## GaAs (F-43m), under a constant hydrostatic tension of 2 GPa, in tension along [100], other stresses relaxed, stress and strain counted from the hydrostatic state
r²SCAN results
strain enthalpy (at 15% tensile strain): 137.8 meV/atom
strain enthalpy (at 17.5% tensile strain): 185.0 meV/atom
strain enthalpy (at 20% tensile strain): 237.4 meV/atom
strain enthalpy (at 22.5% tensile strain): 294.1 meV/atom
strain enthalpy (at 25% tensile strain): 354.0 meV/atom
strain enthalpy (at 27.5% tensile strain): 416.0 meV/atom